{"compound": "PCl3/(2×2)-O/Ru(0001) with a quarter monolayer of hcp-site O", "system": "undissociated, 0.99 molecules/nm²", "method": "r²SCAN+rVV10", "remark": "at best metastable, as a reacted form is lower in r2SCAN+rVV10", "adsorbate charge state from Bader charge analysis (net charge, electron gain negative) [e]": -0.03, "change in work function on adsorption (ΔΦ) [eV]": -0.13}